formula; space group; system; method; remark; result
α-cristobalite SiO2(101) with 4.9 single silanols per nm²; -; "reaction Zn-O-H* + AlMe3 → Zn-O-AlMe2* + CH4 (next cycle's ligand exchange; following O-H* + ZnMe2 → O-ZnMe* + CH4 and then O-ZnMe* + H2O → O-Zn(OH)* + CH4; the grafted Zn is bonded to one O and one OH of the surface), 1.63 nm² cell"; r2SCAN+rVV10; charges from the smooth valence density; "Bader charge of the reacting O atom at the transition state -1.37 e; Bader charge of the reacting H atom at the transition state 0.48 e; Bader charge of the reacting Al atom at the transition state 2.33 e; Bader charge of the reacting C atom at the transition state -0.54 e"
adsorbate-free Ta(110); -; "C atom (bonded to O and Mo, and to 3 Ta of the surface; one of 4 alike) of intact adsorbed Mo(CO)6, coverage 0.81 per nm²"; r2SCAN on r2SCAN+rVV10 geometries; -; "Bader charge of C (ground state) -0.47 e; Bader charge of C (with the core hole, counting its charge) -0.83 e; adsorbate's gain of Bader electrons with the core hole (which overstates the charge transfer) 0.98"
gallium vacancy near the interface of HfO₂ with the (0001) surface of GaN; -; 4.2 Å into the GaN from interface 2, the N face, (000-1), of GaN against HfO2, at a site bonded to 4 N; DFT-HSE06; "one site in one model; this method missed its lab check"; "transition level above valence band of amorphous HfO2 (-2/-3) 2.66 eV; transition level below conduction band of amorphous HfO2 (-2/-3) 2.89 eV"
amorphous WO₃ network; -; one He atom; r2SCAN on r2SCAN+rVV10 geometries; "not checked against measurements; a learned potential made the glass; its cells are open ones, with large voids; in some cells the top is approximate, as no saddle converged, or the barrier is only a lower bound for its path, or a lower path may be missing"; barrier to permeation (highest point of the easiest path through the glass, relative to the free gas, median over 3 cells) 0.00 eV
Er-doped polar orthorhombic Hf₀.₅Zr₀.₅O₂ (Pca2₁) with Er on 6.25% of cation sites and charge-compensating vacancies on 1.56% of O sites; -; (111) film at +2% biaxial strain, one quasi-random Hf15Zr15Er2O63 cell, uniform polarization reversal through the tetragonal structure; HSE06 on r2SCAN+rVV10 geometries; not checked against measurements; switching barrier 33.7 meV per formula unit
bare Cu(100); -; ordered monolayer of the phosphonic acid C12H24F3O3P (R-PO(OH)2 → RPO3H* + ½ H2, R = 12,12,12-trifluorododecyl), 3.16 molecules per nm², 1 per cell; BEEF-vdW on rev-vdW-DF2 geometries; "this kind of calculation missed its lab check; such changes were mostly too negative"; change in work function on coating -0.37 eV
reactant complex of the gas-phase oxidative addition Ru(cod)(CO)2 + SiH2Cl2 → Ru(SiH2Cl)(cod)Cl(CO)2; -; "singlet; cod: 1,5-cyclooctadiene"; r2SCAN-D4//ωB97X-D3(BJ); not checked against measurements; enthalpy at 298 K relative to the separated reactants -21.5 kJ/mol
cubic CdSe; F4̄3m, No. 216; in tension along [110], other stresses relaxed; RPBE; the same calculation in r2SCAN missed its lab check; ideal tensile strength (first peak of the true stress) 5.58 GPa
monoclinic ZrO₂; P2₁/c, No. 14; substitutional Ga on the Zr site adjacent to substitutional Cl on the O site (Ga_Zr–Cl_O), in its lowest form at each charge; DFT-HSE06; "it may have changed its form; not checked against measurements"; transition level above the valence band top at -2% biaxial strain in the (001) plane (0/-2) 5.271 eV
the reaction Rh(CH3)(CO)2* + H* → Rh(CO)2* + CH4* on Rh(100); -; -; optB88-vdW//rev-vdW-DF2; this method puts whole depositions too far uphill; reaction energy (each species adsorbed separately) -0.19 eV
O_i near the a-Al₂O₃/a-InGaZnO₄ interface; -; 6.0 Å into the amorphous InGaZnO4 from interface 2, bonded to 2 O at charge +2, bonded to 1 Ga + 3 In + 1 Zn at charge -2, Fermi level at the VBM of amorphous InGaZnO4, against O2 molecules; HISS; "one site in one model; not converged with the cell's size; not checked against measurements"; formation energy (charge +1) -0.46 eV
clean θ-TaN(0001) (Ta-terminated); -; ordered monolayer of the carboxylic acid C7H6O2 (R-COOH → RCOO* + ½ H2, R = phenyl), 3.84 molecules per nm², 2 per cell; r2SCAN+rVV10 on rev-vdW-DF2 geometries; not checked against measurements; work function of the uncoated surface 5.24 eV
CO₂* → CO* + O* on Ir(211) precovered with 9.1 O/nm²; -; 1.09 nm² cell; harmonic transition-state theory on r2SCAN+rVV10//rev-vdW-DF2; "the same calculation in rev-vdW-DF2 missed its lab check on clean surfaces' barriers; the layer rearranges into a higher form than its reference, and a lower one may exist; the layer has a lower arrangement that the search missed; the search may have missed a lower arrangement of the layer"; log10 of the backward rate constant in s⁻¹ (300 °C, per site at unit coverages) 5.1
underdense amorphous InGaZnO₄ of density 5.53 g/cm³; -; "H atom (neighbours Ga at 1.66 Å (which has 3 O), Zn at 1.83 Å (3 O); nearest O at 2.65 and 2.75 Å) at an O vacancy holding one H (charge 0; as H on metal; the missing O was bonded to 1 In, 1 Ga and 1 Zn; nearest metals Ga at 1.7 Å, Zn at 2.2 Å, In at 2.6 Å, Zn at 3.1 Å and Zn at 3.5 Å)"; LAK on r2SCAN geometries; "not checked against measurements; a learned potential made the glass; this form is never the stable one in HSE06"; "isotropic ¹H hyperfine coupling 25.3 MHz; principal ¹H hyperfine value (smallest in size) 22.7 MHz; principal ¹H hyperfine value (middle in size) 23.1 MHz; principal ¹H hyperfine value (largest in size) 30.0 MHz"
ZnF₂(110) carrying one additional ZnF₂ formula unit; -; ligand transfer F* + Hhfac → hfac* + HF, which hands hfac to the added Zn atom (originally bonded to 5 F), 1.65 nm² cell; RPBE//r2SCAN+rVV10; r2SCAN+rVV10 missed its lab check on barriers; "activation barrier (from the adsorbed state) 0.06 eV; transition-state energy (relative to the separated reactants) -0.01 eV; reverse barrier (from the adsorbed products) 0.09 eV"
entrance-channel complex of the gas-phase Nb(CH₃)₃Cl₂ + N₂H₄ → Nb(NH₂NH)(CH₃)₂Cl₂ + CH₄ protolysis; -; singlet; PW6B95-D3(BJ)//ωB97X-D3(BJ); not checked against measurements; enthalpy at 298 K relative to the separated reactants -59.7 kJ/mol
aqueous [Ti(NH2OH)(H2O)5]³⁺; -; "octahedral, doublet, ligand bound by 1 O on N, protonated at amine N; ligand, in any protonation state: hydroxylamine"; B3LYP-D4/C-PCM with no outer waters; -; "O-H bond length of the most positive H 0.972 Å; zero-point energy 440.1 kJ/mol; coordination number of Ti 6"
HfZrO4; Pc; Ta on Hf's site next to Y on Hf's site, an ordered alloy, in its lowest form at each charge; DD-r2SCAN; not checked against measurements; "lowest principal value of the elastic dipole (positive if it expands the crystal) (charge 0) 2.3 eV; middle principal value of the elastic dipole (positive if it expands the crystal) (charge 0) 5.1 eV; highest principal value of the elastic dipole (positive if it expands the crystal) (charge 0) 7.3 eV"
amorphous In-Zn mixed oxide with a molar In-to-Zn ratio of 5:1; -; "In atom (neighbours O at 2.06, 2.06 and 2.17 Å; H at 1.85 and 1.94 Å; nearest metal In at 3.25 Å; 1.75 Å from the defect) at an O vacancy holding two H (charge 0; as two H on metals; the missing O was bonded to 3 In; nearest metals In at 1.8 Å, In at 2.3 Å, In at 2.4 Å, In at 3.1 Å and In at 3.3 Å)"; HSE06 on r2SCAN geometries; "such values missed their lab check, which had only other elements; a learned potential made the glass"; "quadrupole coupling C_Q of ¹¹⁵In 191 MHz; field-gradient asymmetry η 0.61"
reaction HCOOH* → HCO* + OH* on Ru(10-15) precovered with 2.2 tmm per nm²; -; 1.35 nm² cell, tmm: trimethylenemethane; r2SCAN+rVV10//rev-vdW-DF2; "the same calculation in rev-vdW-DF2 missed its lab check on clean surfaces' barriers; the layer has a lower arrangement that the search missed; counts from the reactant's rearranged layer; the search may have missed a lower arrangement of the layer; any barrier to entering the layer is left out"; energy of the transition state relative to the gas-phase reactant -0.91 eV
PtSe₂/In₂Te₃ heterobilayer with polar α-In₂Se₃-type In₂Te₃; -; 2×2 on √3×√3 cells, rotated by 30°, the polar layer strained to fit; r2SCAN+rVV10; not checked against measurements; "biaxial strain of the α-In2Se3-type In2Te3 layer -1.54 %; magnitude of the electrostatic potential step across a lone α-In2Se3-type In2Te3 layer on this lattice 1.026 V; biaxial strain of the PtSe2 layer 0.00 %"
amorphous Si₄O₅N₂ network; -; reaction Si-O + HBr → Si-Br + H-O of one molecule with one Si-O bond, at one 1.62 Å bond picked for a low transition state, with the attacked Si bonded to 2 O and 2 N, and the leaving O to 2 Si at an angle of 132° to the bond; rev-vdW-DF2 on r2SCAN+rVV10 geometries; "not checked against measurements; a learned potential made the glass"; energy of the molecule beside the bond before it reacts (relative to the free gas and the empty glass) -0.34 eV
Zr_Ta substitutional defect in amorphous Cu₅₀Ta₅₀; -; mean over sites; PBEsol on r2SCAN geometries; "not checked against measurements; a learned potential made the glass; only 1 site gave a value; sites were chosen for an easy hop of the host's atom"; binding energy to a neighbouring Ta vacancy (positive if they attract) 0.77 eV
CH₂NCH₂_ads → CH₂NCH_ads + H_ads on aluminum-terminated Ni₂Al₃(101̄1); -; -; harmonic transition-state theory on optB88-vdW//rev-vdW-DF2; the same calculation in rev-vdW-DF2 missed its lab check on barriers; "log10 of the forward rate constant in s⁻¹ (200 °C) 6.3; log10 of the forward rate constant in s⁻¹ (300 °C) 7.5; log10 of the forward rate constant in s⁻¹ (400 °C) 8.3; log10 of the backward rate constant in s⁻¹ (300 °C, per site at unit coverages) 6.9"